Simulation summary

Zr5Ga3 (space group I4/mcm); PET-OMAD-S (machine-learned potential); lowest zone-center optical phonon frequency (negative if imaginary): 67.67 1/cm
PdPtGe (space group I-4m2); PET-MAD-S 1.6 (machine-learned potential); lowest zone-center optical phonon frequency (negative if imaginary): 122.2 1/cm
ordered In0.8Al0.2N (space group Cm); PET-MAD-S 1.6 (machine-learned potential); lowest zone-center optical phonon frequency (negative if imaginary): 95.16 1/cm
PtAl4Si (space group R-3m); PBEsol; lowest zone-center optical phonon frequency (negative if imaginary): 96.99 1/cm
Cd3ZnS3Te (space group R3m); Stillinger-Weber (force field); lowest zone-center optical phonon frequency (negative if imaginary): 104.1 1/cm
Fe2PtNi (space group I4/mmm); PBEsol; lowest zone-center optical phonon frequency (negative if imaginary): 149.1 1/cm
VPd2NiGe2 (space group P2_1/m); PBEsol; lowest zone-center optical phonon frequency (negative if imaginary): 92.94 1/cm
CoGa2 (space group Cmcm); PBEsol; lowest zone-center optical phonon frequency (negative if imaginary): 71.34 1/cm
Sc3Ir2Zn (space group P4/mmm); PET-OMAD-S (machine-learned potential); lowest zone-center optical phonon frequency (negative if imaginary): 83.75 1/cm
MgRu2Al3 (space group P4/mmm); PBEsol; lowest zone-center optical phonon frequency (negative if imaginary): 113.7 1/cm
Ba2Ir2BGe2 (space group C2/m); PET-OMAD-S (machine-learned potential); lowest zone-center optical phonon frequency (negative if imaginary): 66.74 1/cm
InBP2 (space group R3m); PBEsol; lowest zone-center optical phonon frequency (negative if imaginary): 35.93 1/cm
Mg3Ir2Ag (space group P4/mmm); PBEsol; lowest zone-center optical phonon frequency (negative if imaginary): 87.38 1/cm
RaSnF6 (space group R-3); PET-MAD-S 1.6+D3(BJ) (machine-learned potential); lowest zone-center optical phonon frequency (negative if imaginary): 81.70 1/cm
GeSi3C3Sn (space group Amm2); PBEsol; lowest zone-center optical phonon frequency (negative if imaginary): 93.16 1/cm
ordered Mg2Si0.25Sn0.75 (space group Pm-3m); PET-OMat-S (machine-learned potential); lowest zone-center optical phonon frequency (negative if imaginary): 71.28 1/cm
Fe5Pd7 (space group C2/m); MEAM (force field); lowest zone-center optical phonon frequency (negative if imaginary): 62.44 1/cm
La2BiTe (space group I4_1/amd); PET-MAD-S 1.6 (machine-learned potential); lowest zone-center optical phonon frequency (negative if imaginary): 26.68 1/cm
Hf2TaIr (space group P4/mmm); PBEsol; lowest zone-center optical phonon frequency (negative if imaginary): 104.3 1/cm
SrMn2F6 (space group P-31m); PBEsol; lowest zone-center optical phonon frequency (negative if imaginary): 83.61 1/cm
CaPtZnAl2 (space group I4mm); SevenNet-l3i5 (machine-learned potential); lowest zone-center optical phonon frequency (negative if imaginary): 80.96 1/cm
Ti4CoGe3 (space group I4/mcm); SevenNet-0 (machine-learned potential); lowest zone-center optical phonon frequency (negative if imaginary): 68.77 1/cm
InCrO2 (space group R-3m); PBEsol; lowest zone-center optical phonon frequency (negative if imaginary): 58.84 1/cm
Ti4GaC2S (space group P-6m2); PET-OMAD-S (machine-learned potential); lowest zone-center optical phonon frequency (negative if imaginary): 103.6 1/cm
B3N2P (space group I-4m2); PET-OMAD-S (machine-learned potential); lowest zone-center optical phonon frequency (negative if imaginary): 357.1 1/cm
ScZrSi (space group P4/nmm); PBEsol; lowest zone-center optical phonon frequency (negative if imaginary): 146.9 1/cm
ordered Zr0.5Ti0.5Sb (space group P2_1); PET-OMat-S (machine-learned potential); lowest zone-center optical phonon frequency (negative if imaginary): 94.64 1/cm
NiAu8 (space group I4/mmm); EAM (force field); lowest zone-center optical phonon frequency (negative if imaginary): 60.58 1/cm
LaAuZnAs2 (space group P3m1); MACE-MPA-0 (machine-learned potential); lowest zone-center optical phonon frequency (negative if imaginary): 46.47 1/cm
Ba4In2O (space group I41/amd); SevenNet-0 (machine-learned potential) (remark: doubtful: it relaxed to a cell whose proportions differ from the given one's by over 8%); lowest zone-center optical phonon frequency (negative if imaginary): 22.79 1/cm
LaTlSSe (space group R3m); SevenNet-0 (machine-learned potential); lowest zone-center optical phonon frequency (negative if imaginary): 34.53 1/cm
Pt3GeBi5 (space group P31m); PBEsol; lowest zone-center optical phonon frequency (negative if imaginary): 49.11 1/cm